Computed values

With optB86b-vdW, we obtain for Sr2IrPtCN in No. 22 (remark: doubtful: it includes the strain energy of another functional's geometry) an energy of mixing from Sr2IrPtN2 and Sr2IrPtC2 in the Pmmm structure of -47.03 meV/atom.